Simulation summary

When a neutral vacant strontium site in Sr₂PtH₄ (space group I4/mmm, tetragonal) (35-site supercell, all Δμ = 0 relative to the elemental phases) is calculated with HSE06 hybrid DFT (remark: doubtful: it includes the strain energy of another functional's geometry), the energy of formation is 5.66 eV. We ran DFT (PBEsol) on a neutral vacant tungsten site in NbW₂Mo₅ (space group I4/mmm, tetragonal) (32-site supercell, all Δμ = 0 relative to the elemental phases) and found that its energy of formation is 3.94 eV. When a neutral vacant indium site (site 1 of 2) in ordered In₀.₆Al₀.₄N (space group R-3m, rhombohedral) (40-site supercell, all Δμ = 0 relative to the elemental phases) is calculated with r²SCAN+D3(BJ)-ATM, the energy of formation is 4.51 eV. We ran HSE06 hybrid DFT on a neutral vacant oxygen site (next to 2 Nb) in Ba₃Nb₂TiO₉ (space group P-3m1, trigonal) (30-site supercell, all Δμ = 0 relative to the elemental phases) (remark: doubtful: it includes the strain energy of another functional's geometry) and found that its energy of formation is 6.59 eV.